DFT results

Within HSE06, GdVO4 in P4/nbm (uniaxial [110] strain of -3%, laterally clamped) is found to have a largest single-site spin moment (m_max) of 6.949 μ_B, a total energy per atom referenced to zero strain of 7.433 meV/atom and a uniaxial stress (tension positive) of -6.758 GPa.

Within optB86b-vdW, Li2ReBr4Cl2 in P-1 (remark: not the ground state) is found to have a largest single-site spin moment (m_max) of 2.330 μ_B.

Hf2SnVO8 in Cmm2 was studied in HSE06, where its largest single-site spin moment (m_max) equals 0.874 μ_B.

Within PBEsol, DyAu3Ga2 in P6/mmm is found to have a largest single-site spin moment (m_max) of 4.511 μ_B.